DFT results

| Crystal | Symmetry | Case | Method | Remark | Result | measured |
|---|---|---|---|---|---|---|
| SnCd₄Te₅ | I4/mmm, tetragonal | - | HISS | - | density of states within about 0.2 eV of the Fermi level 0.173 states/eV per atom | - |
| SnMgS₂ | R3̄m, rhombohedral | at 2 GPa | PBEsol | - | density of states within about 0.2 eV of the Fermi level 0.047 states/eV per atom | - |
| BiMg₂S | R3̄m, rhombohedral | - | PBEsol | - | density of states within about 0.2 eV of the Fermi level 0.231 states/eV per atom; mean Fermi velocity 8.791 10⁵ m/s | - |
| SnAu₂STe₂ | P3m1, trigonal | at the lattice parameters of In₂SnSTe₂ | PBEsol | doubtful: a control may not isolate what it is meant to, or may not be quite as described | density of states within about 0.2 eV of the Fermi level 0.551 states/eV per atom | - |
| YCo2Sn | I4/mmm | on the lattice of YRh2Sn | PBEsol | - | density of states within about 0.2 eV of the Fermi level 0.849 states/eV per atom; mean Fermi velocity 2.263 10⁵ m/s; spin polarisation near the Fermi level 15.00 %; largest spin moment on one atom 0.682 μB | - |
| Sr2Pd3O5 | Cmmm | - | r2SCAN+rVV10 | - | density of states within about 0.2 eV of the Fermi level 0.538 states/eV per atom | - |
| Zn₂CuPd | Fm3̄m, cubic | - | r²SCAN | - | density of states within about 0.2 eV of the Fermi level 0.291 states/eV per atom; mean Fermi velocity 11.83 10⁵ m/s; Drude plasma energy (mean over directions) 9.164 eV; resistivity times mean free path, ρλ (mean over directions) 7.117 10⁻¹⁶ Ω m² | - |
| L10 PtV | - | - | LDA (VWN) | - | density of states within about 0.2 eV of the Fermi level 0.718 states/eV per atom; mean Fermi velocity 4.479 10⁵ m/s | - |
| Nb₅W | C2/m, monoclinic | - | PBEsol | - | density of states within about 0.2 eV of the Fermi level 1.184 states/eV per atom; shear modulus (Hill average) 37.00 GPa; Young's modulus (Hill average) 104.6 GPa; Poisson's ratio (Hill average) 0.413; longitudinal speed of sound in a polycrystal 4.882 km/s; transverse speed of sound in a polycrystal 1.880 km/s | - |
| HgPtW | P4/nmm, tetragonal | - | PBEsol | - | density of states within about 0.2 eV of the Fermi level 0.470 states/eV per atom | - |
| chromium(II) sulfide | P6₃/mmc, hexagonal | - | r²SCAN | not the ground state | density of states within about 0.2 eV of the Fermi level 0.428 states/eV per atom; spin polarisation near the Fermi level 75.50 %; largest spin moment on one atom 3.725 μB | CrS (C2/c): ordered moment 3.4 μB (for Cr, 77 K) |
| ZnAgSr₂ | Amm2, orthorhombic | - | LDA (VWN) | - | density of states within about 0.2 eV of the Fermi level 0.652 states/eV per atom; mean Fermi velocity 4.421 10⁵ m/s | - |
| HgSbAs | P3m1, trigonal | - | optB86b-vdW | - | density of states within about 0.2 eV of the Fermi level 0.297 states/eV per atom; mean Fermi velocity 8.195 10⁵ m/s | - |
| InAgAuCu | P4₂/mmc, tetragonal | - | r²SCAN | - | density of states within about 0.2 eV of the Fermi level 0.278 states/eV per atom | - |
| AlGa₂LaSb₄ | C2/m, monoclinic | - | r²SCAN | - | density of states within about 0.2 eV of the Fermi level 0.407 states/eV per atom | - |
| Nb2Fe3Co | R-3m | - | r2SCAN-L | - | density of states within about 0.2 eV of the Fermi level 1.172 states/eV per atom; spin polarisation near the Fermi level -14.87 %; largest spin moment on one atom 1.486 μB | - |
| Cu5InTe | P4/mmm | - | r2SCAN+rVV10 | - | density of states within about 0.2 eV of the Fermi level 0.255 states/eV per atom | - |
| Ag₂Te₂Se | C2/m, monoclinic | - | HISS | - | density of states within about 0.2 eV of the Fermi level 0.334 states/eV per atom | - |
| GaW₂P | P4mm, tetragonal | at the lattice parameters of W₂SiP | r2SCAN+rVV10 | - | density of states within about 0.2 eV of the Fermi level 0.268 states/eV per atom; mean Fermi velocity 4.073 10⁵ m/s | - |
| HfIr3 | Pm-3m | - | MS-B86bl | - | density of states within about 0.2 eV of the Fermi level 0.660 states/eV per atom; mean Fermi velocity 5.124 10⁵ m/s | - |
| Pd₅CuTi₂ | I4/mmm, tetragonal | under biaxial strain of -1.2% in the (001) plane | TASK | - | density of states within about 0.2 eV of the Fermi level 0.650 states/eV per atom; spin polarisation near the Fermi level 90.45 %; largest spin moment on one atom 0.648 μB | - |
| Zn₅Mg | P6̄2m, hexagonal | - | LDA (VWN) | doubtful | density of states within about 0.2 eV of the Fermi level 0.285 states/eV per atom | - |
| ScCaSe₂ | P4/mmm, tetragonal | at the lattice parameters of CaYSe₂ | LDA | - | density of states within about 0.2 eV of the Fermi level 0.451 states/eV per atom; mean Fermi velocity 5.262 10⁵ m/s | - |
| ZnLuCa | I4mm, tetragonal | - | WC | - | density of states within about 0.2 eV of the Fermi level 0.891 states/eV per atom; mean Fermi velocity 2.954 10⁵ m/s; Drude plasma energy (mean over directions) 3.034 eV; Drude plasma energy (in the basal plane) 3.133 eV; Drude plasma energy (along c) 2.827 eV; resistivity times mean free path, ρλ (mean over directions) 17.72 10⁻¹⁶ Ω m² | - |